| compound | symmetry | system | method | result |
|---|---|---|---|---|
| CsYCdSe<sub>3</sub> | Cmcm | under biaxial strain of +2% in the (010) plane | AM05 | energy relative to the unstrained cell 5.332 meV/atom; mean in-plane stress, positive in tension 1.341 GPa |
| PbSrNb<sub>2</sub>O<sub>6</sub> | P4/mmm | under biaxial strain of +1.2% in the (001) plane | PET-OMAD-S (machine-learned potential) | energy relative to the unstrained cell 4.376 meV/atom; mean in-plane stress, positive in tension 4.423 GPa |
| SnSi3 | P-4m2 | +5.4% shear strain between [100] and [001] | DFT-PBEsol | energy relative to the unstrained cell 11.91 meV/atom; shear stress 3.042 GPa |
| tetragonal strontium carbide | - | -1.5% strain applied along the [110] axis | PBEsol+D4 | energy relative to the unstrained cell 1.390 meV/atom; uniaxial stress, positive in tension -1.688 GPa |
| GeSi<sub>3</sub>C<sub>3</sub>Sn | Pmm2 | +3% strain applied along the [100] axis | PET-MAD-S 1.6 (machine-learned potential) | energy relative to the unstrained cell 9.771 meV/atom; uniaxial stress, positive in tension 7.401 GPa |
| In<sub>2</sub>Ga<sub>3</sub>AlAs<sub>6</sub> | Cm | +2% strain applied along the [100] axis | PET-OMat-S (machine-learned potential) | energy relative to the unstrained cell 3.074 meV/atom; uniaxial stress, positive in tension 1.925 GPa |
| orthorhombic distrontium silicide | Pnma | under biaxial strain of -1.5% in the (010) plane | PET-MAD-S 1.6 (machine-learned potential) | energy relative to the unstrained cell 2.746 meV/atom; mean in-plane stress, positive in tension -0.872 GPa |
| ordered HfSn<sub>0.5</sub>Ge<sub>0.5</sub>O<sub>4</sub> | Immm | (100) plane strained biaxially by +1%, remaining dimensions unchanged | DFT (r2SCAN) | energy relative to the unstrained cell 3.339 meV/atom; mean in-plane stress, positive in tension 4.486 GPa |
| ordered Ba<sub>0.5</sub>Sr<sub>0.5</sub>Hf<sub>0.5</sub>Ti<sub>0.5</sub>O<sub>3</sub> | Pmmm | -2% strain applied along the [001] axis | AM05+U | energy relative to the unstrained cell 4.724 meV/atom; uniaxial stress, positive in tension -5.526 GPa |
| ordered BaZr<sub>0.5</sub>Ti<sub>0.5</sub>O<sub>3</sub> | Fm-3m | +1.5% strain applied along the [110] axis | DFT-PBEsol | energy relative to the unstrained cell 2.411 meV/atom; uniaxial stress, positive in tension 3.777 GPa |
| FePtPdNi | Pmmm | under biaxial strain of -1.5% in the (010) plane | EAM (force field) | energy relative to the unstrained cell 3.439 meV/atom; mean in-plane stress, positive in tension -2.931 GPa |
| tantalum phosphide (TaP) | P-6m2 | under biaxial strain of -2.25% in the (11-20) plane | PET-OMat-S (machine-learned potential) | energy relative to the unstrained cell 20.31 meV/atom; mean in-plane stress, positive in tension -8.932 GPa |
| cubic barium stannate | Pm-3m | +1% strain applied along the [111] axis | vdW-DF2 | energy relative to the unstrained cell 0.911 meV/atom; uniaxial stress, positive in tension 1.844 GPa |
| Ba<sub>3</sub>ZrTi<sub>2</sub>O<sub>9</sub> | P4mm | under biaxial strain of +0.75% in the (001) plane | PET-OMAD-S (machine-learned potential) | energy relative to the unstrained cell 1.257 meV/atom; mean in-plane stress, positive in tension 2.020 GPa |
| Pt<sub>2</sub>PdNiSi<sub>4</sub> | Pm | under biaxial strain of +2% in the (001) plane | PET-OMat-S (machine-learned potential) | energy relative to the unstrained cell 8.193 meV/atom; mean in-plane stress, positive in tension 4.458 GPa |
| GeSi3 | P3m1 | -1.5% biaxial strain in the (0001) plane | DFT (LDA) | energy relative to the unstrained cell 6.475 meV/atom; mean in-plane stress, positive in tension -3.490 GPa |
| MgSnO2 | P21/m | +1.2% shear strain between [001] and [010] | PET-MAD-S 1.6+D3(BJ) (machine-learned potential) | energy relative to the unstrained cell 0.512 meV/atom; shear stress 0.810 GPa |
| Li2CoCl4 | Cmmm | -4.5% biaxial strain in the (001) plane | MACE-MPA-0 (machine-learned potential) | energy relative to the unstrained cell 15.96 meV/atom; mean in-plane stress, positive in tension -3.029 GPa |
| TiSi<sub>7</sub>C<sub>8</sub> | P3m1 | (0001) plane strained biaxially by -4.5%, remaining dimensions unchanged | GFN1-xTB (tight binding) | energy relative to the unstrained cell 79.50 meV/atom; mean in-plane stress, positive in tension -27.48 GPa |
| antimony trisulfide (Sb<sub>2</sub>S<sub>3</sub>) | - | two-dimensional structure, uniaxially strained by +1.2% along a shortest lattice vector | DFT-PBEsol | energy relative to the unstrained cell 0.817 meV/atom; uniaxial stress, positive in tension 0.861 N/m |
| ordered W<sub>0.5</sub>Mo<sub>0.5</sub>O<sub>3</sub> | Imma | (001) plane strained biaxially by +3%, remaining dimensions unchanged | PET-MAD-S 1.6 (machine-learned potential) | energy relative to the unstrained cell 33.46 meV/atom; mean in-plane stress, positive in tension 12.21 GPa |
| Sc5In2N7 | I4/mmm | -1% biaxial strain in the (110) plane | DFT-PBE | energy relative to the unstrained cell 2.951 meV/atom; mean in-plane stress, positive in tension -3.837 GPa |
| α-molybdenum disilicide | - | +1.2% strain applied along the [001] axis | PET-MAD-S 1.6 (machine-learned potential) | energy relative to the unstrained cell 2.705 meV/atom; uniaxial stress, positive in tension 5.305 GPa |
| ordered NbAs<sub>0.25</sub>P<sub>0.75</sub> | C2 | (001) plane strained biaxially by +1.5%, remaining dimensions unchanged | PET-OMAD-S (machine-learned potential) | energy relative to the unstrained cell 9.026 meV/atom; mean in-plane stress, positive in tension 5.806 GPa |
| orthorhombic barium titanate | - | +1% strain applied along the [010] axis | DFT-PBE | energy relative to the unstrained cell 0.526 meV/atom; uniaxial stress, positive in tension 1.524 GPa |
| In3GaN4 | P3m1 | +1.5% biaxial strain in the (0001) plane | DFT-PBEsol | energy relative to the unstrained cell 5.017 meV/atom; mean in-plane stress, positive in tension 3.782 GPa |
| m-hafnium oxide | - | -2% strain applied along the [001] axis | PET-MAD-S 1.6 (machine-learned potential) | energy relative to the unstrained cell 3.136 meV/atom; uniaxial stress, positive in tension -4.087 GPa |
| SnPbSe<sub>2</sub> | R-3m | under biaxial strain of -2.4% in the (10-10) plane | PET-MAD-S 1.6 (machine-learned potential) | energy relative to the unstrained cell 7.034 meV/atom; mean in-plane stress, positive in tension -1.681 GPa |
| ZnSnCSe | I2<sub>1</sub>2<sub>1</sub>2<sub>1</sub> | +0.75% strain applied along the [010] axis | DFT-PBE | energy relative to the unstrained cell 0.209 meV/atom; uniaxial stress, positive in tension 0.509 GPa |
| MnZnO<sub>2</sub> | P3m1 | under biaxial strain of +1.5% in the (0001) plane | SevenNet-l3i5 (machine-learned potential) | energy relative to the unstrained cell 2.303 meV/atom; mean in-plane stress, positive in tension 1.833 GPa |
| ordered CsGeCl<sub>1.5</sub>Br<sub>1.5</sub> | Cm | strained +0.75% in shear between [001] and [010] | DFT (LDA) | energy relative to the unstrained cell 0.068 meV/atom; shear stress 0.076 GPa |
| α-cristobalite silica | P4<sub>1</sub>2<sub>1</sub>2 | under biaxial strain of -1.2% in the (001) plane | non-SCC DFTB (tight binding) | energy relative to the unstrained cell 0.879 meV/atom; mean in-plane stress, positive in tension -0.866 GPa |